platinum zinc aluminum silicide (Pt<sub>2</sub>ZnAl<sub>2</sub>Si) (P-4m2)
functional: PBEsol
ρ<sub>el</sub>-ph (T = 300 K, lowest-resistivity direction): 12.80 μΩ·cm
electrical resistivity anisotropy ratio (max/min): 1.43
phonon contribution to the electrical resistivity at 77 K (Ziman formula): 2.48 μΩ·cm
phonon-limited temperature coefficient of resistivity α (300 K): 0.36 % per K
Drude relaxation time at room temperature: 7.8 fs
plasma frequency (PBEsol): 6.64 eV